First-principles data

Task: estimate the HSE06 on r²SCAN geometries result for a Zn atom (bonded to 4 O; 3.96 Å from the defect) at interstitial H (charge -1; as a hydroxyl; nearest metals Zn at 2.2 Å, Zn at 2.3 Å, In at 2.5 Å, In at 2.6 Å and In at 2.6 Å) in amorphous In-Zn-O with In:Zn = 1:3 (remark: such values missed their lab check; a learned potential made the glass; it may ionize in a larger cell; metals trap two of the electrons, and in HSE06 such forms are almost never as stable as charge +1; includes a lasting rearrangement of the glass).
Answer: quadrupole coupling C_Q of ⁶⁷Zn 18.3 MHz

Q: What does r²SCAN with semicore states give for a Zn atom (bonded to 4 O at 1.95 to 2.12 Å) in amorphous Ga-Zn-O with Ga:Zn = 1:5 (undefected host, quenched structure no. 2) (remark: such values missed their lab check; a learned potential made the glass)?
A: The quadrupole coupling C_Q of ⁶⁷Zn is -20.5 MHz.

Task: estimate the r²SCAN result for a Zn atom (bonded to 3 O and 1 H; to 4 O without the defect; 1.69 Å from the defect) at an O vacancy holding two H (charge +2; as one H on metal and a hydroxyl; the missing O was bonded to 1 In and 3 Zn; nearest metals Zn at 1.9 Å, Zn at 2.0 Å, Zn at 2.4 Å, In at 2.6 Å and Ga at 3.1 Å) in In-Ga-Zn oxide (amorphous, 1:1:4 metal atomic ratio) (remark: such values missed their lab check; a learned potential made the glass).
Answer: quadrupole coupling C_Q of ⁶⁷Zn 20.8 MHz and field-gradient asymmetry η 0.46

Task: estimate the LAK on r²SCAN geometries result for a Zn atom (bonded to 6 O; 3.73 Å from the defect) at interstitial H (charge -1; as a hydroxyl; nearest metals Zn at 2.3 Å, Ga at 2.3 Å, In at 2.6 Å, Ga at 2.7 Å and Ga at 3.2 Å) in glassy InGaZnO4 (remark: such values missed their lab check; a learned potential made the glass; it may ionize in a larger cell; metals trap two of the electrons, and in HSE06 such forms are almost never as stable as charge +1; includes a lasting rearrangement of the glass).
Answer: quadrupole coupling C_Q of ⁶⁷Zn -20.8 MHz

Task: estimate the r²SCAN result for a Zn atom (bonded to 4 O at 1.92 to 2.05 Å) in amorphous In-Ga-Zn oxide (In:Ga:Zn = 1:1:2) (defect-free, quenched sample 1) (remark: such values missed their lab check; a learned potential made the glass).
Answer: quadrupole coupling C_Q of ⁶⁷Zn 31.5 MHz and field-gradient asymmetry η 0.11

Task: estimate the LAK on r²SCAN geometries result for a Zn atom (bonded to 5 O at 1.99 to 2.20 Å) in In-Ga-Zn oxide (amorphous, 5:1:3 metal atomic ratio) (undefected host, quenched structure no. 3) (remark: such values missed their lab check; a learned potential made the glass).
Answer: quadrupole coupling C_Q of ⁶⁷Zn 13.0 MHz

Task: estimate the LAK on r²SCAN geometries result for a Zn atom (bonded to 4 O; 3.95 Å from the defect) at an O vacancy holding one H (charge -1; as H on metal; the missing O was bonded to 1 In, 1 Ga and 1 Zn; nearest metals In at 2.2 Å, In at 2.6 Å, Ga at 3.3 Å, Zn at 3.6 Å and Ga at 3.8 Å) in In-Ga-Zn oxide (amorphous, 2:1:1 metal atomic ratio) (remark: such values missed their lab check; a learned potential made the glass; it may ionize in a larger cell; metals trap two of the electrons, and in HSE06 such forms are almost never as stable as charge +1; includes a lasting rearrangement of the glass).
Answer: quadrupole coupling C_Q of ⁶⁷Zn 29.0 MHz

Task: estimate the LAK on r²SCAN geometries result for a Zn atom (bonded to 4 O; 3.46 Å from the defect) at an O vacancy holding two H (charge 0; as two H on metals; the missing O was bonded to 1 In, 1 Ga and 1 Zn; nearest metals Ga at 2.2 Å, Zn at 2.2 Å, In at 2.3 Å, Zn at 3.3 Å and Zn at 3.5 Å) in In-Ga-Zn oxide (amorphous, 1:3:6 metal atomic ratio) (remark: such values missed their lab check; a learned potential made the glass).
Answer: quadrupole coupling C_Q of ⁶⁷Zn -18.7 MHz

Q: What does HSE06 on r²SCAN geometries give for a Zn atom (bonded to 4 O; 2.60 Å from the defect) at interstitial H (charge -1; as a hydroxyl; nearest metals Zn at 2.6 Å, Zn at 2.6 Å, Zn at 2.6 Å, Zn at 2.7 Å and Zn at 2.7 Å) in amorphous Ga-Zn-O with Ga:Zn = 2:1 (remark: such values missed their lab check; a learned potential made the glass; metals trap two of the electrons, and in HSE06 such forms are almost never as stable as charge +1; includes a lasting rearrangement of the glass)?
A: The quadrupole coupling C_Q of ⁶⁷Zn is -37.4 MHz.

Q: What does r²SCAN with semicore states give for a Zn atom (bonded to 4 O at 1.88 to 2.09 Å) in In-Ga-Zn oxide (amorphous, 2:1:3 metal atomic ratio) (undefected host, quenched structure no. 2) (remark: such values missed their lab check; a learned potential made the glass)?
A: The quadrupole coupling C_Q of ⁶⁷Zn is -25.1 MHz.

Q: What does r²SCAN give for a Zn atom (with a share of the trapped electrons; neighbours O at 2.00, 2.01 and 2.04 Å; nearest metal Ga at 2.36 Å; 4.55 Å from the defect) at interstitial H (charge -1; as a hydroxyl; nearest metals Ga at 2.3 Å, Ga at 2.5 Å, Ga at 2.6 Å, Zn at 3.1 Å and Zn at 3.1 Å) in amorphous Ga-Zn-O with Ga:Zn = 1:2 (remark: such values missed their lab check; a learned potential made the glass; metals trap two of the electrons, and in HSE06 such forms are almost never as stable as charge +1)?
A: The quadrupole coupling C_Q of ⁶⁷Zn is -24.0 MHz and the field-gradient asymmetry η is 0.52.

Task: estimate the HSE06 on r²SCAN geometries result for a Zn atom (bonded to 4 O and 1 H; to 4 O without the defect; 1.86 Å from the defect) at an O vacancy holding two H (charge +2; as one H on metal and a hydroxyl; the missing O was bonded to 2 In and 1 Zn; nearest metals Zn at 1.9 Å, In at 2.0 Å, In at 2.3 Å, In at 3.2 Å and In at 3.4 Å) in amorphous In-Zn-O with In:Zn = 1:1 (remark: such values missed their lab check; a learned potential made the glass).
Answer: quadrupole coupling C_Q of ⁶⁷Zn 24.7 MHz

Task: estimate the LAK on r²SCAN geometries result for a Zn atom (neighbours O at 1.97, 2.03, 2.03 and 2.09 Å; nearest metal In at 2.90 Å; 2.15 Å from the defect) at an O vacancy (charge +2; the missing O was bonded to 1 Ga and 3 Zn; nearest metals Ga at 2.1 Å, Zn at 2.2 Å, Zn at 2.3 Å, Zn at 2.7 Å and Zn at 3.2 Å) in In-Ga-Zn oxide (amorphous, 2:1:2 metal atomic ratio) (remark: such values missed their lab check; a learned potential made the glass; includes a lasting rearrangement of the glass).
Answer: quadrupole coupling C_Q of ⁶⁷Zn -17.9 MHz and field-gradient asymmetry η 0.82

Task: estimate the HSE06 on r²SCAN geometries result for a Zn atom (bonded to 5 O; 2.86 Å from the defect) at interstitial H (charge +1; as a hydroxyl; nearest metals Ga at 2.4 Å, Zn at 2.6 Å, In at 2.6 Å, Ga at 2.7 Å and Zn at 2.9 Å) in In-Ga-Zn oxide (amorphous, 1:3:2 metal atomic ratio) (remark: such values missed their lab check; a learned potential made the glass).
Answer: quadrupole coupling C_Q of ⁶⁷Zn 21.8 MHz

Q: What does HSE06 on r²SCAN geometries give for a Zn atom (with a share of the trapped electrons; neighbours O at 1.94, 1.96 and 2.03 Å; nearest metal In at 2.64 Å; 2.23 Å from the defect) at an O vacancy (charge 0; the missing O was bonded to 2 In and 2 Zn; nearest metals In at 1.4 Å, Zn at 2.2 Å, Zn at 2.6 Å, Zn at 2.6 Å and In at 2.7 Å) in In-Ga-Zn oxide (amorphous, 5:1:6 metal atomic ratio) (remark: such values missed their lab check; a learned potential made the glass)?
A: The quadrupole coupling C_Q of ⁶⁷Zn is -17.6 MHz and the field-gradient asymmetry η is 0.49.

Task: estimate the r²SCAN with semicore states result for a Zn atom (bonded to 4 O at 1.93 to 2.21 Å) in amorphous Ga-Zn-O with Ga:Zn = 1:1 (undefected host, quenched structure no. 1) (remark: such values missed their lab check; a learned potential made the glass; the sign means little, as η is near 1).
Answer: quadrupole coupling C_Q of ⁶⁷Zn 31.1 MHz